Calculations on MgSn₄Te₅(112̄0) surface (#166) (8.8 Å film) with SCAN+rVV10 yield a valence band maximum below the vacuum level of 4.96 eV.

Calculations on Al-site Cd (site 2 of 4) in ordered AlTe₀.₅Se₀.₅ (#156) (1 in 16) with LDA (remark: doubtful: it includes the strain energy of another functional's geometry) yield a substitution energy of 0.80 eV.

With MACE-MPA-0 (machine-learned potential), we obtain for a neutral Li interstitial defect in Bi₂LaY (#166) (28-atom cell, from the pure elements) a formation energy of 0.02 eV.

Calculations on LuS₃Y(110) surface (#63) (14.3 Å film) with mBEEF yield a valence band maximum below the vacuum level of 5.77 eV.

With optPBE-vdW, we obtain for Ba₂O₄V (#139) a total magnetic moment per atom of 0.12 μ_B/atom.

With PET-OMat-S (machine-learned potential), we obtain for a neutral Si vacancy (6-fold site) in Co6ZrSi4 (P-6m2) (33-atom cell, from the pure elements) a formation energy of 3.55 eV.

Calculations on Al-site Ge in AlF₅Mn (#63) (1 in 6) with RS-DDH yield a max. atomic spin moment ms of 4.682 μ_B.

Calculations on AlCuNiTi(110) surface (#216) (4.2 Å film) with PBEsol yield a work function of 4.48 eV.

Calculations on CaPb₂Te₃(010) surface (#71) (16.0 Å film) with vdW-DF3-opt1 yield an electron affinity (EA) of 3.64 eV.

Calculations on Nb₂O₆Sc (#14) with r2SCAN yield a smallest interatomic separation of 1.922 Å.

With r²SCAN+rVV10, we obtain for Sn-site Ge (next to 5 Se and 1 Te) in ordered SnSe₁.₅Te₀.₅ (#6) (1 in 8) a calculated gap between the highest occupied and lowest unoccupied levels of 0.000 eV.

Calculations on Sc-site Zr in SbScSr (#139) (1 in 10) with HSE06 (remark: doubtful: it includes the strain energy of another functional's geometry) yield a substitution energy of 0.31 eV.

With PET-MAD-S 1.6+D3(BJ) (machine-learned potential), we obtain for a neutral S vacancy defect (site 3 of 4) in Hf₂S₄Se₂Sn (#156) (36-atom cell, from the pure elements) a formation energy of 2.08 eV.

With r2SCAN, we obtain for the (010) surface of Sc2Se3 (P21/m) (5.7 Å film) a valence band maximum below the vacuum level of 5.62 eV.

Calculations on the (11-20) surface of Sc4Au2AgGa (R-3m) (4.7 Å film) with PBEsol yield a DOS within ~0.2 eV of EF of 0.925 states/eV per atom.

With HSE06, we obtain for a neutral Zr interstitial in Zr4AlC3 (P63/mmc) (48-atom cell, from the pure elements) (remark: doubtful: it includes the strain energy of another functional's geometry) a formation energy of 0.50 eV.